Computed values

trigonal MgCdTe2 (space group P3m1), Bi on the Mg site, 1 in 9; DFT-LDA (remark: doubtful: it includes the strain energy of another functional's geometry); substitution energy E_sub: 3.15 eV
orthorhombic GeSiO4 (space group Cmmm), N on the O site (next to 2 Ge and 1 Si), 1 in 16; SevenNet-l3i5 (machine-learned potential); substitution energy E_sub: 4.75 eV
ThCr2Si2-type BaRu2As2 (space group I4/mmm), Si substituting for As, 1 in 10; PET-OMAD-S (machine-learned potential); substitution energy E_sub: 0.07 eV
hexagonal lanthanum oxide (space group P-3m1), P on the O site (6-fold site), under +1.5% of biaxial strain in the (0001) plane, 1 in 18; DFT (PBEsol); substitution energy E_sub: 5.60 eV